According to TM, the (001) surface plane of monoclinic Au5Cu2 in #15 (thickness t = 10.9 Å) (remark: doubtful: the cells may differ in a second way, such as a distortion that only some of them made, so their differences needn't come from the stated change) has a density of states within about 0.2 eV of the Fermi energy of 0.285 states/eV per atom.
According to PBEsol, a Zn-for-Ga substitution in cubic FeRhCoGa in #216 (substituted fraction x = 1/8) has a lattice parameter a of 5.815 Å, an average of the 8 shortest interatomic distances from the doping site of 2.528 Å and a volume change per atom of -0.185 %.
According to PBEsol, the (010) surface of Ba3Al2Ge4 in C2/m (6.5 Å film) has a mean distance to the closest neighbouring atom of 2.779 Å, a z_max − z_min of the slab's atomic positions of 4.986 Å and a minimum atomic pair distance r_min of 2.509 Å.
According to PBEsol, the (001) surface plane of orthorhombic TaRh in #51 (thickness t = 14.3 Å) has a mean distance to the closest neighbouring atom of 2.692 Å, a z_max − z_min of the slab's atomic positions of 13.35 Å and a minimum atomic pair distance r_min of 2.633 Å.
According to WC, a neutral Ti vacancy in trigonal Sr3Ti2AlO9 in #164 (periodic cell with 45 atoms) has a density of states within about 0.4 eV of the Fermi energy of 0.649 states/eV per atom.
At the r2SCAN level, the (100) surface plane of D0a NbPt3 (thickness t = 4.6 Å) shows a mean distance to the closest neighbouring atom of 2.622 Å, a z_max − z_min of the slab's atomic positions of 2.532 Å and a minimum atomic pair distance r_min of 2.612 Å.
According to PBEsol, a sheet of SnAsTe3 has a work function of 4.86 eV.
According to PBEsol, cubic SrCuTiH6 in #216 has a lattice parameter a of 7.401 Å.
At the HISS level, the (11-20) surface plane of rhombohedral CdZn4S2Se3 in #160 (thickness t = 4.0 Å) shows an E_vac − E_CBM of 3.10 eV.
According to mBEEF, a neutral Cu-on-P antisite (10-fold site) in Cs3RbCu2P2 in Pm (32-atom cell) has a calculated max. energy gap near EF of 0.635 eV and a calculated occupied-unoccupied gap of 0.635 eV.
At the PBEsol level, orthorhombic CaLaNiCu in #38 shows a ΔEf of -0.16 eV per atom.
At the HSE06 level, monoclinic TaNbVO6 in #8 shows a mass density of 6.191 g/cm3, a mean distance to the closest neighbouring atom of 1.884 Å, a lattice parameter a of 9.873 Å, a length of lattice vector b of 3.735 Å, a lattice constant c of 6.824 Å and an angle between the a and c axes of the conventional cell of 116.2 degrees.
According to PBEsol, a P-for-Ge substitution (site 1 of 5) in monoclinic Sn3Si5C3Ge5 in #6 (substituted fraction x = 1/10) has a density of states within about 0.4 eV of the Fermi energy of 0.156 states/eV per atom.
According to r2SCAN, the (100) surface plane of tetragonal AuTlS2 in #127 (thickness t = 3.7 Å) has an IP of 5.19 eV.
At the PBEsol level, a neutral Cr vacancy in rhombohedral RbCrC2O6 in #148 (periodic cell with 40 atoms) shows a net spin magnetic moment per cell of 6 μ_B and a highest spin moment of any atom of 1.873 μ_B.
At the HSE06 level, the (010) surface plane of monoclinic Sc2Pt2Ga3Al in #8 (thickness t = 8.4 Å) shows a density of states within about 0.2 eV of the Fermi energy of 0.320 states/eV per atom.